1. amorphous La2Hf2O7, reaction La-O + NH3 → La-NH2 + H-O of one molecule with one La-O bond, at one 2.41 Å bond picked for a low transition state and for a low product, with the attacked La bonded to 6 O, and the leaving O to 1 Hf and 2 La at angles of 86° and 117° to the bond, in the product: r²SCAN+rVV10 (remark: a learned potential made the glass; other bonds change too) Bader atomic charge Q of the attacked lanthanum centre 2.13 e, QTAIM charge of the leaving O atom -1.34 e, Bader charge of the molecule-derived N -1.39 e, partial charge (Bader) on the transferred H 0.60 e